Computed values

PBE+D3(BJ) run on 3R-niobium disulfide, sheet, thickness 1 layer finished: density of electronic states g(E) within roughly 0.2 eV on either side of the Fermi level = 0.859 states/eV per atom
PBE run on S1 Se3 Sn1 V1 [#8], sheet, 2-layer finished: density of electronic states g(E) within roughly 0.2 eV on either side of the Fermi level = 0.467 states/eV per atom, degree of spin polarisation around E_F = 52.67 %, highest spin magnetic moment among all atomic sites = 0.918 μB
r2SCAN+rVV10 run on CoNi [R-3m], (11-20) surface, 6.1 Å film finished: density of electronic states g(E) within roughly 0.2 eV on either side of the Fermi level = 0.925 states/eV per atom, highest spin magnetic moment among all atomic sites = 2.077 μB
PBEsol run on Li3Cd intermetallic [#225], (110) slab, 4.7 Å thick film finished: density of electronic states g(E) within roughly 0.2 eV on either side of the Fermi level = 0.580 states/eV per atom
rVV10 run on Ca2PdCd intermetallic, (010) film, approximately 8 Å thick, indexed in the unit cell of the ordered structure finished: density of electronic states g(E) within roughly 0.2 eV on either side of the Fermi level = 0.618 states/eV per atom
r2SCAN+rVV10 run on TaW intermetallic [#67], (010) slab, 11.5 Å thick film finished: density of electronic states g(E) within roughly 0.2 eV on either side of the Fermi level = 0.781 states/eV per atom
vdW-DF-cx run on cobalt aluminide (CoAl) [#166], (11-20) slab, 9.4 Å thick film finished: density of electronic states g(E) within roughly 0.2 eV on either side of the Fermi level = 0.979 states/eV per atom, degree of spin polarisation around E_F = -39.07 %, highest spin magnetic moment among all atomic sites = 1.017 μB
r2SCAN run on TaW3Ag intermetallic [#8], (010) slab, 6.8 Å thick film finished: density of electronic states g(E) within roughly 0.2 eV on either side of the Fermi level = 0.765 states/eV per atom
PBEsol run on ordered TiGe0.5Si1.5 [#13], (001) slab, 6.4 Å thick film finished: density of electronic states g(E) within roughly 0.2 eV on either side of the Fermi level = 0.838 states/eV per atom
PBEsol run on Ru3Pt [Imm2] finished: density of electronic states g(E) within roughly 0.2 eV on either side of the Fermi level = 1.063 states/eV per atom, average Fermi velocity = 3.943 10⁵ m/s
PW91 run on MoCrAl [I4mm], (110) surface, 4.4 Å film (remark: doubtful) finished: density of electronic states g(E) within roughly 0.2 eV on either side of the Fermi level = 1.060 states/eV per atom
r2SCAN+rVV10 run on Ni2SbTe2 [P63/mmc], sheet, 3 layers finished: density of electronic states g(E) within roughly 0.2 eV on either side of the Fermi level = 0.456 states/eV per atom
rev-vdW-DF2 run on zirconium titanium niobium nitride (ZrTiNbN3) [#44], (010) slab, 4.4 Å thick film finished: density of electronic states g(E) within roughly 0.2 eV on either side of the Fermi level = 0.491 states/eV per atom
LDA run on niobium tungsten boride (NbWB2) [#38], (010) slab, 4.8 Å thick film finished: density of electronic states g(E) within roughly 0.2 eV on either side of the Fermi level = 0.750 states/eV per atom
PBEsol+D3(BJ) run on calcium disilicide (CaSi2), (11-20) film, about 12 Å thick, with barium in place of the outermost calcium finished: density of electronic states g(E) within roughly 0.2 eV on either side of the Fermi level = 0.255 states/eV per atom
PBE run on MnP-type molybdenum monoarsenide [#62] finished: density of electronic states g(E) within roughly 0.2 eV on either side of the Fermi level = 0.567 states/eV per atom